Simulation summary

We ran SevenNet-0+D3(BJ) (machine-learned potential) on LaLu₂TaO₇ in Cmcm, no. 63 and found that its Hill shear modulus is 84.73 GPa, its VRH Young's modulus is 216.7 GPa, its Poisson's ratio (Voigt–Reuss–Hill average) is 0.279, its longitudinal acoustic velocity (polycrystalline average) is 5.568 km s⁻¹, its isotropic aggregate VS is 3.083 km s⁻¹ and its elastic Debye temperature θD is 432.3 K.
We ran PET-MAD-S 1.6+D3(BJ) (machine-learned potential) on BeMg₃S₂Se₂ in R3m, no. 160 and found that its Hill shear modulus is 22.12 GPa, its VRH Young's modulus is 58.93 GPa, its C11 is 92.43 GPa, its C12 is 40.42 GPa, its C13 is 36.63 GPa and its C33 is 116.2 GPa.